At the PBEsol+DMFT level, MgCu2O4 (Imma) shows a largest long-lived d-shell local moment in the paramagnetic state of 0.521 μB and a maximum short-time (τ = 0) d-shell moment of 1.004 μB. At the PBEsol+DMFT level, the (10-10) surface plane of Sr2RhGa6 (P-3m1, trigonal) (film thickness 10.4 Å) shows a largest long-lived d-shell local moment in the paramagnetic state of 0.049 μB, a maximum short-time (τ = 0) d-shell moment of 1.149 μB and a ratio of the quasiparticle effective mass to the band mass of 1.016. According to PBEsol+DMFT, Ta5V2C7 (R-3m, rhombohedral) has a largest long-lived d-shell local moment in the paramagnetic state of 0.217 μB and a maximum short-time (τ = 0) d-shell moment of 1.787 μB. At the PBEsol+DMFT level, ErTiSi (P4/nmm, tetragonal) shows a largest long-lived d-shell local moment in the paramagnetic state of 0.295 μB, a maximum short-time (τ = 0) d-shell moment of 1.654 μB and a ratio of the quasiparticle effective mass to the band mass of 1.203.